Computed values

At the PW6B95-D3(BJ)//ωB97X-D3(BJ) level, an intermediate (IM) formed from ScCl₃ and SiF₂ en route to the insertion product Sc(SiClF₂)Cl₂ in the gas phase (total spin 0, having both the existing and the new bonds) (remark: not checked against measurements) shows a 298 K enthalpy referenced to the isolated reactants of -103.7 kJ/mol.